* α-quartz silicon(IV) oxide, silicon vacancy next to arsenic at the silicon position, charge 0, spin 1/2, about C1 symmetry, nucleus: O with 1 O at 1.33 Å, part of the defect and with the most spin: PBEsol on HSE06 geometries isotropic hyperfine interaction with the oxygen-17 nucleus -17.7 MHz, uniaxial hyperfine constant b of the oxygen-17 nucleus (A∥ = a + 2b) -110 MHz, oxygen-17 quadrupole coupling constant (QCC) 19.0 MHz, Voronoi spin population of the atom 0.670 electrons
* m-hafnium(IV) oxide, oxygen vacancy next to aluminum at the hafnium position, charge +2, spin 1/2, on the O site with 3 Hf at a mean 2.08 Å, about C1 symmetry, nucleus: O with 3 Hf at 2.06 to 2.15 Å, 2.73 Å from the atom with the most spin: DD-PBE0 on HSE06 geometries isotropic hyperfine interaction with the oxygen-17 nucleus -6.52 MHz, uniaxial hyperfine constant b of the oxygen-17 nucleus (A∥ = a + 2b) -4.17 MHz, oxygen-17 quadrupole coupling constant (QCC) -0.85 MHz, Voronoi spin population of the atom 0.022 electrons